Calculated properties

formula & space group & case & functional & N(E) within ~0.2 eV of E_F [states/eV per atom] \\
\hline
GeRu2SiY(100) slab & I4mm & 6.2-Å-thick slab & DFT-LDA & 0.716 \\
GeHf3Si2Ti3(10-10) slab & P-62m & 6.0-Å-thick slab & DFT (r2SCAN) & 1.310 \\
ordered TiIn0.5Ga0.5(110) slab & P4/mmm & 8.1-Å-thick slab & r2SCAN+D3(BJ) & 0.990 \\
scandium digermanide(001) slab & Cmcm & 3.8-Å-thick slab & BEEF-vdW & 0.230 \\